formula  system  theory  remark  quadrupole coupling C_Q of ¹¹⁵In [MHz]
low-density non-crystalline InGaZnO4 (mass density 4.75 g/cm³)  In atom (bonded to 4 O; 3.66 Å from the defect) at an O vacancy (charge +2; the missing O was bonded to 1 In, 1 Ga and 2 Zn; nearest metals Zn at 2.0 Å, Ga at 2.1 Å, Zn at 2.1 Å, In at 2.9 Å and Zn at 3.1 Å)  LAK on r²SCAN geometries  such values missed their lab check, which had only other elements; a learned potential made the glass  -374